First-principles data

LaAsO₃ (001) (P2₁/m)
functional: r²SCAN
specific surface energy: 0.6 J m-2

ZnInGeAs3 (I-42d), (112) surface
functional: r²SCAN
remark: may be polar
specific surface energy: 0.8 J m-2

Ba₂PbAs₂O₈ (112̄6) (R3̄m)
functional: PBEsol
specific surface energy: 0.5 J m-2

KAg15Ga16Se24S8 (P1), (110) surface
functional: r²SCAN
specific surface energy: 0.4 J m-2